{"formula": "YGa4Al intermetallic", "sg": "Pmma", "case": "substitutional Ni impurity at the Al site (Ni_Al), 1 out of 4", "xc": "r2SCAN+SOC", "near-Fermi-level density of states (DOS, window half-width ≈ 0.4 eV) [states/eV per atom]": 0.372}